DFT results

Mo2S3Se, sheet; DFT-PBEsol (remark: doubtful); electron affinity: 3.8 eV
PbSn₃O₄, freestanding sheet, -0.8% in-plane uniaxial strain perpendicular to the shortest lattice vector; DFT-PBE (remark: doubtful); electron affinity: 2.6 eV